Task: estimate the DFT-LDA result for ordered AlP0.4Sb0.6 (No. 160).
Answer: calculated smallest direct gap 0.260 eV

Task: estimate the r2SCAN meta-GGA result for Ce1 Pd1 Sb1(11-20) (No. 194) (film thickness 9.1 Å).
Answer: total magnetic moment per atom 0.3 μ_B/atom

Q: What does r2SCAN meta-GGA give for the (001) surface of Ca2LaCu4Ga2 (C2/m) (16.1 Å film) (remark: doubtful)?
A: The density of electronic states g(E) within roughly 0.2 eV on either side of the Fermi level is 0.655 states/eV per atom.

Q: What does GGA-PBEsol give for titanium incorporated on the lanthanum sublattice in Ba2 La1 O6 Ru1 (No. 148) (site fraction 1/4) (remark: not the ground state)?
A: The net spin magnetic moment per cell is 11 μB and the maximum site-projected spin moment is 1.653 μB.

Task: estimate the HSE06 hybrid DFT result for Co1 Mo1 P2 (No. 194).
Answer: calculated band gap Eg 0.0 eV

Q: What does GGA-PBEsol give for lithium incorporated on the copper sublattice (site 1 of 2) in Bi1 Cu2 La3 O8 (No. 99) (site fraction 1/4)?
A: The net spin magnetic moment per cell is 0.000 μB and the maximum site-projected spin moment is 0.000 μB.

Task: estimate the HSE06 hybrid DFT result for a neutral vacancy on the phosphorus sublattice in Cr1 La1 O8 P2 (No. 147) (relative to the pure elements, supercell of 36 atoms) (remark: doubtful: two programs disagree under PBEsol).
Answer: formation energy 14.3 eV

Q: What does SCAN+rVV10 give for MgBe2Zn2S5 (R3m)?
A: The direction-averaged hole mass mh (harmonic mean) is 0.561 m_0.

Task: estimate the GGA-PBEsol result for Sb3 Y2 Zr1 (No. 139).
Answer: elastic modulus C33 196.5 GPa, elastic modulus C44 24.50 GPa, Poisson's ratio (Hill) 0.269, longitudinal sound velocity vl (polycrystalline) 4.491 km s⁻¹, polycrystalline transverse sound velocity 2.525 km s⁻¹ and Debye temperature (elastic) 279.3 K

Q: What does r2SCAN+rVV10 give for a nanosheet of CoC4N2H4Cl2 (No. 65) (1 layer thick)?
A: The maximum site-projected spin moment is 2.595 μB.

Task: estimate the GGA-PBEsol result for bismuth incorporated on the aluminum sublattice in rhombohedral LaAlO3 (No. 167) (site fraction 1/8).
Answer: energy of substitution 8.7 eV

Q: What does HSE06 hybrid DFT give for Hf1 O6 Sc1 Ta1(100) (No. 102) (film thickness 4.8 Å)?
A: The mean nearest-neighbour (NN) spacing is 1.909 Å, the geometric slab thickness excluding atomic radii is 4.381 Å and the closest atom–atom distance is 1.847 Å.